First-principles data

When niobium trisulphide-I (scheme: MBD-FI, parts: layers) is calculated with HSE06+TS (on r2SCAN+D4's structures), the exfoliation energy from HSE06 with the Tkatchenko–Scheffler correction is 27.1 meV/Å².
We ran HSE06+TS (on r2SCAN+rVV10's structures) on 3R-NbS2 (space group R3m) (scheme: MBD-FI, parts: layers) and found that its exfoliation energy from HSE06 with the Tkatchenko–Scheffler correction is 35.6 meV/Å².
We ran HSE06+TS (on r2SCAN+U+rVV10's structures) on rhombohedral chromic chloride (scheme: MBD-FI, parts: layers) and found that its exfoliation energy from HSE06 with the Tkatchenko–Scheffler correction is 12.84 meV/Å².
We ran HSE06+TS (on r2SCAN+rVV10's structures) on Sr2SBr2 (space group P-3m1) (scheme: MBD-FI, parts: layers) and found that its exfoliation energy from HSE06 with the Tkatchenko–Scheffler correction is 19.4 meV/Å².
When Ge3AsP2 (space group C2/m) (scheme: MBD-FI, parts: layers) is calculated with HSE06+TS, the exfoliation energy from HSE06 with the Tkatchenko–Scheffler correction is 22.3 meV/Å².
When Bi3SbTe6 (space group P21/m) (scheme: MBD-FI, parts: layers) is calculated with HSE06+TS (on r2SCAN+rVV10's structures), the exfoliation energy from HSE06 with the Tkatchenko–Scheffler correction is 34.3 meV/Å².
We ran HSE06+TS (on r2SCAN+D4's structures) on PtTe2 (space group P-3m1) (scheme: MBD-FI, parts: layers) and found that its exfoliation energy from HSE06 with the Tkatchenko–Scheffler correction is 31.4 meV/Å².
We ran HSE06+TS (on r2SCAN+rVV10's structures) on ZnSb2F8 (space group C2/m) (scheme: MBD-FI, parts: layers) and found that its exfoliation energy from HSE06 with the Tkatchenko–Scheffler correction is 18.5 meV/Å².
When 1T-chromium ditelluride (scheme: MBD-FI, parts: layers) is calculated with HSE06+TS (on r2SCAN+rVV10's structures), the exfoliation energy from HSE06 with the Tkatchenko–Scheffler correction is 29.27 meV/Å².
When In2SiS3 (space group P-1) (scheme: MBD-FI, parts: layers) is calculated with HSE06+TS (on r2SCAN+rVV10's structures), the exfoliation energy from HSE06 with the Tkatchenko–Scheffler correction is 26.0 meV/Å².
When NiNb2Se4 (space group P-3m1) (scheme: MBD-FI, parts: layers) is calculated with HSE06+TS (on r2SCAN+rVV10's structures), the exfoliation energy from HSE06 with the Tkatchenko–Scheffler correction is 40.1 meV/Å².
We ran HSE06+TS on ZrMo2O8 (zirconium(IV) molybdate) (space group P-3m1) (scheme: MBD-FI, parts: layers) and found that its exfoliation energy from HSE06 with the Tkatchenko–Scheffler correction is 39.2 meV/Å².
When TiCrTe4 (space group C2/m) (scheme: MBD-FI, parts: layers) is calculated with HSE06+TS (on r2SCAN+rVV10's structures), the exfoliation energy from HSE06 with the Tkatchenko–Scheffler correction is 25.41 meV/Å².
We ran HSE06+TS (on r2SCAN+rVV10's structures) on β-ferrous selenide (space group P4/nmm) (scheme: MBD-FI, parts: layers) and found that its exfoliation energy from HSE06 with the Tkatchenko–Scheffler correction is 30.95 meV/Å².
When TiZrSe4 (space group P2/m) (scheme: MBD-FI, parts: layers) is calculated with HSE06+TS, the exfoliation energy from HSE06 with the Tkatchenko–Scheffler correction is 31.4 meV/Å².
When monoclinic GaTe (space group C2/m) (scheme: MBD-FI, parts: layers) is calculated with HSE06+TS, the exfoliation energy from HSE06 with the Tkatchenko–Scheffler correction is 17.4 meV/Å².
When NiS2O6F2 (space group P-3) (scheme: MBD-FI, parts: layers) is calculated with HSE06+TS (on r2SCAN+U+rVV10's structures), the exfoliation energy from HSE06 with the Tkatchenko–Scheffler correction is 10.02 meV/Å².
When Pb3(BO3)2 (space group C2/m) (scheme: MBD-FI, parts: layers) is calculated with HSE06+TS, the exfoliation energy from HSE06 with the Tkatchenko–Scheffler correction is 25.3 meV/Å².
We ran HSE06+TS (on r2SCAN+rVV10's structures, with its gain from restacking) on TiGeTe4 (space group P2/m) (scheme: MBD-FI, parts: layers) and found that its exfoliation energy from HSE06 with the Tkatchenko–Scheffler correction is 21.41 meV/Å².
We ran HSE06+TS (on r2SCAN+rVV10's structures) on GeSeS (space group P21/c) (scheme: MBD-FI, parts: layers) and found that its exfoliation energy from HSE06 with the Tkatchenko–Scheffler correction is 13.6 meV/Å².
When hexagonal molybdenum(IV) telluride (scheme: MBD-FI, parts: layers) is calculated with HSE06+TS, the exfoliation energy from HSE06 with the Tkatchenko–Scheffler correction is 31.6 meV/Å².
We ran HSE06+TS (on r2SCAN+rVV10's structures) on Ga2CoSe4 (space group P-3m1) (scheme: MBD-FI, parts: layers) and found that its exfoliation energy from HSE06 with the Tkatchenko–Scheffler correction is 20.0 meV/Å².
We ran HSE06+TS (on r2SCAN+rVV10's structures) on NbCrTe5 (space group P21/m) (scheme: MBD-FI, parts: layers) and found that its exfoliation energy from HSE06 with the Tkatchenko–Scheffler correction is 28.3 meV/Å².
When LiI·H2O (space group Pmma) (scheme: MBD-FI, parts: layers) is calculated with HSE06+TS (on r2SCAN+rVV10's structures) (remark: unreliable with an alkali metal), the exfoliation energy from HSE06 with the Tkatchenko–Scheffler correction is 43.1 meV/Å².